{"compound": "Pt2ZnGe3", "space_group": "P-4m2", "method": "r2SCAN", "E_form [eV atom⁻¹]": -0.36}
{"compound": "ThRhAl", "space_group": "P-62m", "method": "PBEsol", "300 K nanowire resistivity for a square cross section 8 nm on a side [μΩ-cm]": 35.8}
{"compound": "GaNi4La", "space_group": "P-6m2, hexagonal", "method": "r2SCAN", "ρ [g cm⁻³]": 8.34, "signed distance to the hull of all other phases (positive above) [meV per atom]": 35, "cohesive energy Ec [eV atom⁻¹]": 4.60, "D(EF) [per eV per atom]": 0.56}
{"compound": "N3H20Si4Cl3", "space_group": "P2, monoclinic", "method": "r2SCAN+rVV10", "E_form [eV atom⁻¹]": -0.40}
{"compound": "BaBr2Cl4", "space_group": "P2/m, monoclinic", "method": "r2SCAN", "ρ [g cm⁻³]": 3.13, "cohesive energy Ec [eV atom⁻¹]": 2.68}
{"compound": "AgYSrS3", "space_group": "C2/m, monoclinic", "method": "r2SCAN", "magnetic moment per atom [Bohr magnetons per atom]": 0.00}
{"compound": "HgK2F2", "space_group": "I4/mmm, tetragonal", "method": "G0W0 with the Bethe-Salpeter equation (from r2SCAN)", "remark": "estimated for the indirect exciton, with the direct one at 3.78 eV", "computed optical band gap (G0W0-BSE) [eV]": 1.94}
{"compound": "PbBr2", "space_group": "P321", "experimental value": "PbBr2 (Pnma): density = 6.66 g/cm³, cohesive energy = 2.42 eV per atom (heats of formation)", "method": "r2SCAN", "ρ [g cm⁻³]": 6.65, "cohesive energy Ec [eV atom⁻¹]": 2.85}
{"compound": "RbBC7", "space_group": "P-6m2, hexagonal", "method": "r2SCAN", "E_form [eV atom⁻¹]": -0.13}
{"compound": "Pt2TiNa3", "space_group": "P4/mmm, tetragonal", "method": "r2SCAN, from the optical spectrum", "intraband plasma frequency [eV]": 4.29}
{"compound": "SnRb2I2Br4", "space_group": "I4/m, tetragonal", "method": "r2SCAN", "high-frequency dielectric constant ε∞ (r2SCAN)": 3.63}
{"compound": "IrAsS", "space_group": "Pmn21, orthorhombic", "method": "HSE06", "computed smallest direct band-gap energy Eg,dir [eV]": 2.32}
{"compound": "NiPtS2", "space_group": "Pmna", "method": "r2SCAN", "magnetic moment per atom [Bohr magnetons per atom]": 0.00}
{"compound": "Al2TcMo2Si4", "space_group": "I4/mmm, tetragonal", "method": "PBEsol", "E_form [eV atom⁻¹]": -0.54}
{"compound": "Li4O2H2Se", "space_group": "C2/m, monoclinic", "method": "r2SCAN+D4", "smallest energy separation to the next band among states near the valence band maximum [eV]": 0.62, "smallest principal effective mass of holes [m₀]": 0.35, "energy separation to the next band at the valence band maximum [eV]": 0.86, "in-plane hole effective mass anisotropy (max/min)": 76.8, "minimum in-plane hole mass mh* [m₀]": 0.35}
{"compound": "NbSe2Cl2", "space_group": "P-1, triclinic", "method": "the static χ⁽²⁾, static, by perturbation theory", "largest static nonlinear optical coefficient d for parallel polarisations [pm/V]": 0.00, "static Kurtz–Perry effective NLO coefficient dKP [pm/V]": 0.00}
{"compound": "K2TeSe2", "space_group": "Cmc21, orthorhombic", "method": "r2SCAN", "ρ [g cm⁻³]": 3.72, "cohesive energy Ec [eV atom⁻¹]": 2.78}
{"compound": "HfBa2S4", "space_group": "I4/mmm, tetragonal", "method": "r2SCAN+rVV10, averaged at 300 K", "direction-averaged hole mass [m₀]": 1.02}
{"compound": "NaCuO2", "space_group": "C2/m", "method": "r2SCAN, averaged at 300 K", "direction-averaged hole mass [m₀]": 3.11}
{"compound": "Li4Ge4Te3Se3", "space_group": "Cm", "method": "r2SCAN+rVV10", "volume per atom [Å3/atom]": 22.6}
{"compound": "GdKS4", "space_group": "P4/nbm, tetragonal", "method": "r2SCAN", "E_form [eV atom⁻¹]": -1.42}
{"compound": "AgO (silver monoxide)", "space_group": "P42/mmc, tetragonal", "system": "wavelength: 633, thickness: 200", "method": "PBEsol, from the optical spectrum", "intraband plasma frequency [eV]": 3.41}
{"compound": "CeMg2Si2-type Pd2BaAs2", "method": "r2SCAN+rVV10", "planar-surface αs [%]": 52, "plasmonic quality factor −ε1/ε2 at 800 nm": 0.05}
{"compound": "Pt6BaKGe2", "space_group": "I4mm, tetragonal", "method": "r2SCAN with spin-orbit coupling", "mean spin-splitting energy ⟨ΔE⟩ at EF (r²SCAN) [meV]": 123}
{"compound": "PtMgF6", "space_group": "R-3, rhombohedral", "method": "r2SCAN", "computed electronic band gap [eV]": 3.03}
{"compound": "SrThO3 (strontium thorate)", "space_group": "Pm-3m, cubic", "method": "r2SCAN+rVV10", "magnetic moment per atom [Bohr magnetons per atom]": 0.00}
{"compound": "Ir2LiGe", "space_group": "Fm-3m, cubic", "method": "PBEsol, at 300 K with vibrations", "V(300 K) from PBEsol including phonons [Å3/atom]": 12.76}
{"compound": "Ti2NaN3", "space_group": "Cmcm, orthorhombic", "method": "r2SCAN", "E_form [eV atom⁻¹]": -1.43}
{"compound": "Zn2Sr", "space_group": "Imma, orthorhombic", "method": "PBEsol with the coupling to phonons", "γ [mJ/(mol K²)]": 5.69}
{"compound": "Pd3Mg2Sr", "space_group": "P6/mmm, hexagonal", "method": "r2SCAN", "E_form [eV atom⁻¹]": -0.61}
{"compound": "Al2MgF8", "space_group": "C222, orthorhombic", "method": "r2SCAN+rVV10", "lowest zone-centre optical mode frequency [cm-1]": -76, "frequency of the highest optical mode at the Γ point (LO–TO splitting included) [cm-1]": 774}
{"compound": "RbBO2", "space_group": "Fd-3m", "method": "PBEsol, of the electrons alone", "n": 1.849, "double refraction": 0.000}